{"formula": "AlNaSSe", "sg": "I2₁2₁2₁, #24", "xc": "HSE06 hybrid DFT", "theoretical least direct gap [eV]": 4.17, "theoretical band gap with spin-orbit coupling [eV]": 4.13}
{"formula": "Sr2Pt4SbAs3", "sg": "P-4m2", "xc": "r2SCAN meta-GGA", "electrons per atom (filled shells, Pt 5d)": 9.0, "band centre from the Fermi level (filled shells, Pt 5d) [eV]": -3.54, "electrons per atom (filled shells, Sb 5s)": 1.7, "band centre from the Fermi level (filled shells, Sb 5s) [eV]": -9.90, "electrons per atom (filled shells, Sb 5p)": 3.5, "band centre from the Fermi level (filled shells, Sb 5p) [eV]": -4.06}
{"formula": "RhSi₂Y₂", "sg": "C2/m, #12", "xc": "r2SCAN meta-GGA", "mean Bader charge (Y) [e]": 1.58, "mean Bader charge (Rh) [e]": -1.27, "mean Bader charge (Si) [e]": -0.94}
{"formula": "F₆InMo", "sg": "R-3, #148", "xc": "r2SCAN+U", "magnetisation [T]": 0.30}